Task: estimate the AM05 result for gamma-Si3N4 (remark: doubtful: it includes the strain energy of another functional's geometry).
Answer: energy relative to the P63/m structure 69.65 meV/atom

Q: What does r2SCAN+D3(BJ) give for Ge3N4 (I-43d) (remark: doubtful: it includes the strain energy of another functional's geometry)?
A: The energy relative to the P63/m structure is 47.31 meV/atom.

Q: What does RPBE give for Sn3N4 (I-43d, #220) (remark: doubtful: it includes the strain energy of another functional's geometry)?
A: The energy relative to the P63/m structure is 36.12 meV/atom.